Computed values

| compound | space group | method | magnetization M [μB per atom] |
|---|---|---|---|
| Ag₂GeTe₃ | Cc | r2SCAN+rVV10 | 0.00 |
| TlSbO2 | Cc | r²SCAN | 0.00 |